Simulation summary

[B2GP-PLYP-D3(BJ)//ωB97X-D3(BJ)] gas-phase dissociative ionization e⁻ + Ir(Me-amd)(CO)2 → Ir(Me-amd)(CO)⁺ + CO + 2 e⁻, Me-amd: N,N'-dimethylacetamidinato (remark: not checked against measurements): reaction threshold energy from thermochemistry at 0 K = 9.85 eV
[r2SCAN-D4//ωB97X-D3(BJ)] gas-phase ion-pair formation e⁻ + Si(OH)(OEt) → Si(OEt)⁺ + OH⁻ + e⁻ (remark: not checked against measurements): reaction threshold energy from thermochemistry at 0 K = 9.79 eV
[CCSD(T)//ωB97X-D3(BJ)] appearance of H⁺ from gaseous HOCH₂CH₂OH under electron impact (co-products: HOCHCH₂OH + 2 e⁻), parent molecule: ethylene glycol: reaction threshold energy from thermochemistry at 0 K = 17.62 eV
[B2GP-PLYP-D3(BJ)//ωB97X-D3(BJ)] EI fragmentation HfF₄(OH₂) + e⁻ → [H₂O]⁺ + HfF₄ + 2e⁻ (gas phase) (remark: not checked against measurements): reaction threshold energy from thermochemistry at 0 K = 13.24 eV
[ωB97M-V//ωB97X-D3(BJ)] gas-phase ion-pair formation e⁻ + GeH(OMe)3 → Ge(OMe)3⁺ + H⁻ + e⁻ (remark: not checked against measurements): reaction threshold energy from thermochemistry at 0 K = 9.78 eV
[PBE0-D3(BJ)//ωB97X-D3(BJ)] gas-phase EI fragmentation C₆F₆ + e⁻ → [C₆F₅]⁺ + F + 2e⁻, parent molecule: hexafluorobenzene (remark: a ground state's spin is unsure): reaction threshold energy from thermochemistry at 0 K = 14.67 eV
[CCSD(T)//ωB97X-D3(BJ)] dissociative attachment of a free electron to CH₂FBr (gas phase, products CH₂F⁻ and Br) (remark: not checked against measurements): reaction threshold energy from thermochemistry at 0 K = 2.71 eV
[CCSD(T)//ωB97X-D3(BJ)] appearance of O⁺ from gaseous ReO₃(OH) under electron impact (co-products: ReO₂(OH) + 2 e⁻) (remark: not checked against measurements; some of this molecule's thresholds have a large triples correction): reaction threshold energy from thermochemistry at 0 K = 19.34 eV
[r2SCAN-D4//ωB97X-D3(BJ)] dissociative attachment process e + TiHCl → Cl⁻ + TiH in the gas phase (remark: not checked against measurements): reaction threshold energy from thermochemistry at 0 K = 1.28 eV
[PBE0-D3(BJ)//ωB97X-D3(BJ)] gas-phase ion-pair dissociation e⁻ + GeHFCl₂ → GeFCl₂⁺ + H⁻ + e⁻ (remark: not checked against measurements): reaction threshold energy from thermochemistry at 0 K = 11.60 eV
[ωB97M-V//ωB97X-D3(BJ)] dissociative attachment of a free electron to MoCl₂I (gas phase, products MoCl₂⁻ and I) (remark: not checked against measurements): reaction threshold energy from thermochemistry at 0 K = 0.14 eV
[ωB97M-V//ωB97X-D3(BJ)] electron attachment to an isolated CF₃CF₂CHF₂ molecule with dissociation into neutral CHF₂CF₂ and the CF₃⁻ anion, parent molecule: 1,1,1,2,2,3,3-heptafluoropropane (remark: not checked against measurements): reaction threshold energy from thermochemistry at 0 K = 2.22 eV
[B2GP-PLYP-D3(BJ)//ωB97X-D3(BJ)] dissociative attachment of a free electron to SiH₂Br (gas phase, products SiHBr⁻ and H) (remark: not checked against measurements): reaction threshold energy from thermochemistry at 0 K = 1.23 eV
[PBE0-D3(BJ)//ωB97X-D3(BJ)] the gas-phase ion-pair formation e⁻ + ZrCpF2 → ZrCpF⁺ + F⁻ + e⁻ (remark: not checked against measurements): reaction threshold energy from thermochemistry at 0 K = 9.38 eV
[r2SCAN-D4//ωB97X-D3(BJ)] electron attachment to an isolated Al(NCO)₃ molecule with dissociation into neutral Al(NCO)₂ and the NCO⁻ anion (remark: not checked against measurements): reaction threshold energy from thermochemistry at 0 K = 1.76 eV
[ωB97M-V//ωB97X-D3(BJ)] the gas-phase dissociative electron attachment e⁻ + PMe2(OtBu) → PMe2 + OtBu⁻ (remark: not checked against measurements): reaction threshold energy from thermochemistry at 0 K = 1.93 eV
[r2SCAN-D4//ωB97X-D3(BJ)] appearance of F⁺ from gaseous CFClBr₂ under electron impact (co-products: CClBr₂ + 2 e⁻): reaction threshold energy from thermochemistry at 0 K = 21.85 eV
[PBE0-D3(BJ)//ωB97X-D3(BJ)] the gas-phase dissociative ionization e⁻ + SiClBrI2 → SiClBrI⁺ + I + 2 e⁻ (remark: not checked against measurements): reaction threshold energy from thermochemistry at 0 K = 10.52 eV
[ωB97M-V//ωB97X-D3(BJ)] gas-phase ion-pair dissociation e⁻ + IrClBr₂ → IrBr₂⁺ + Cl⁻ + e⁻ (remark: not checked against measurements; a ground state's spin is unsure): reaction threshold energy from thermochemistry at 0 K = 8.59 eV
[CCSD(T)//ωB97X-D3(BJ)] gas-phase dissociative ionization e⁻ + GaMe(SiMe3) → GaMe⁺ + SiMe3 + 2 e⁻ (remark: not checked against measurements): reaction threshold energy from thermochemistry at 0 K = 9.10 eV
[PBE0-D3(BJ)//ωB97X-D3(BJ)] appearance of F⁺ from gaseous CHF₂CF₂ under electron impact (co-products: CHF₂CF + 2 e⁻), parent molecule: 1,1,2,2-tetrafluoroethyl radical (remark: not checked against measurements): reaction threshold energy from thermochemistry at 0 K = 22.44 eV
[r2SCAN-D4//ωB97X-D3(BJ)] dissociative attachment of a free electron to SiBr₂ (gas phase, products SiBr⁻ and Br) (remark: not checked against measurements): reaction threshold energy from thermochemistry at 0 K = 2.25 eV
[ωB97M-V//ωB97X-D3(BJ)] gas-phase dissociative ionization e⁻ + ZrF4(SMe2) → ZrF4⁺ + Me2S + 2 e⁻ (remark: not checked against measurements): reaction threshold energy from thermochemistry at 0 K = 14.52 eV
[PBE0-D3(BJ)//ωB97X-D3(BJ)] gas-phase dissociative electron attachment e⁻ + Al(allyl)3 → Al(allyl)2 + allyl⁻ (remark: not checked against measurements): reaction threshold energy from thermochemistry at 0 K = 2.12 eV